Calculated properties

| Compound | Space group | System | Method | Remark | Result |
|---|---|---|---|---|---|
| an isolated pair of neutral Ar and Ge atoms | - | lowest electronic state found, spin-unrestricted | scalar-relativistic r2SCAN | - | expectation value of S² (1.8 Å apart) 2.01; expectation value of S² (2 Å apart) 2.01; expectation value of S² (2.2 Å apart) 2.01; expectation value of S² (2.4 Å apart) 2.01; expectation value of S² (2.6 Å apart) 2.01; expectation value of S² (2.8 Å apart) 2.01 |
| gas-phase dissociative ionization e⁻ + GeHMeCl2 → GeMeCl2 + H⁺ + 2 e⁻ | - | - | B2GP-PLYP-D3(BJ)//ωB97X-D3(BJ) | not checked against measurements | thermochemical threshold energy at 0 K 16.93 eV |
| thermal ALD cycle Ta(CH3)3Cl2 → purge → Al(C2H5)3 → purge for Al3Ta on the Al-terminated (110) surface of Al3Ta | - | doses: 10 Pa for 2 s then 100 Pa for 10 s, with 5 s purges | a mean-field microkinetic model on rev-vdW-DF2 (worse than guessing on published processes) | this model missed its lab check; growth from the precursor alone may be false; the model has no sink for the precursor's carbon, so any that stays limits growth; saturation is unsure, as dense layers rebuild the surface; the cycles deposit an excess of the co-reactant's metal, off the film's composition, with solid Al4C3 favoured; the amount may depend on the film's assumed reach; the co-reactant alone keeps depositing its own metal | net Al growth per cycle (300 °C) 3700 atoms/nm²; net Ta growth per cycle (300 °C) 9.0 atoms/nm² |
| F-Si(100) surface (2×1, 1 F on each dimer atom) | - | etch step (*Si)2(*SiF)SiF + HF(g) → (*Si)2SiF2 + *SiHF (HF breaking the Si-Si dimer bond; doped with P; P in place of a subsurface Si, two bonds from the site), supercell cross-section 1.18 nm² | transition-state theory on RPBE//r2SCAN+rVV10 | r2SCAN+rVV10 missed its lab check on barriers; a state is metallic, and so sensitive to the k-mesh; for very heavy doping, and the dopant's effect is uncertain by about 0.1 eV | log10 of the rate of crossing the barrier in s⁻¹ (from the gas at 1 Torr, per free site, 25 °C) -21.3; log10 of the rate of crossing the barrier in s⁻¹ (from the gas at 1 Torr, per free site, 250 °C) -10.7; log10 of the rate of crossing the barrier in s⁻¹ (from the gas at 1 Torr, per free site, 600 °C) -5.0 |
| a-InGaZnO (In:Ga:Zn = 2:1:1) | - | Zn atom (bonded to 5 O; 3.67 Å from the defect) at interstitial H (charge -1; as H on metal; nearest metals In at 1.8 Å, In at 1.9 Å, Ga at 2.8 Å, In at 3.4 Å and Ga at 3.5 Å) | LAK on r2SCAN geometries | such values missed their lab check; a learned potential made the glass; usually not the lowest form at this charge | quadrupole coupling C_Q of ⁶⁷Zn -38.9 MHz |
| InBi | No. 129 | structure optimized with r2SCAN | LAK | without dispersion, so weakly bound layers or chains may lie too far apart | mean Fermi velocity 7.61 ×10⁵ m/s |
| a-InGaZnO (In:Ga:Zn = 5:1:6) | - | In atom (bonded to 6 O at 2.05 to 2.42 Å), no defects, quench #3 | DFT-r2SCAN | such values missed their lab check, which had only other elements; a learned potential made the glass | quadrupole coupling C_Q of ¹¹⁵In 249 MHz; field-gradient asymmetry η 0.84 |
| the reaction Si2H6* + Cl* → SiH3SiH2* + HCl* on Si-terminated TiSi(210) (axes b < c < a) | - | - | harmonic transition-state theory on RPBE//rev-vdW-DF2 | an adsorbate has partly split; the barrier may be too low, as DFT didn't follow the whole path; the barrier may be far too high, as the path may not begin at the reactant's lowest pose | log10 of the forward rate constant in s⁻¹ (200 °C, per site at unit coverages) -6.8; log10 of the forward rate constant in s⁻¹ (300 °C, per site at unit coverages) -3.2; log10 of the forward rate constant in s⁻¹ (400 °C, per site at unit coverages) -0.6 |
| gas-phase ion-pair formation e⁻ + SnF4(OMe2) → SnF4⁻ + Me2O⁺ + e⁻ | - | - | B2GP-PLYP-D3(BJ)//ωB97X-D3(BJ) | not checked against measurements | thermochemical threshold energy at 0 K 8.30 eV |
| Ru | No. 194 | N interstitial at the (0001) I2 stacking fault | DFT-r2SCAN | - | Bader charge of N (on the lowest site in the fault) -1.12 e; distance from N to its nearest atom (on the lowest site in the fault) 2.026 Å; Bader charge of N (far from the fault) -1.13 e; distance from N to its nearest atom (far from the fault) 2.007 Å; relaxation volume (far from the fault) 8.1 Å³ |
| ZrO2:Al (Pca2₁, 6.25% cation-site substitution, 1.56% of O sites vacant for charge balance) | - | in-plane lattice fixed to the polar phase's (111) plane at +2% biaxial strain, most stable orientation of this phase, one Zr30Al2O63 special quasirandom structure | r2SCAN+rVV10 | the best-oriented polar phase is strongly distorted | mean Bader charge of Al 2.59 e; mean Bader charge of Zr 2.69 e; mean Bader charge of O -1.36 e |
| bond scission in Ta(NH)Br4* to give TaBr4* and NH* on the N-terminated ε-TaN(10-11) slab | - | - | r2SCAN+rVV10//rev-vdW-DF2 | this method puts whole depositions too far uphill | reaction energy (each species adsorbed separately) -0.57 eV |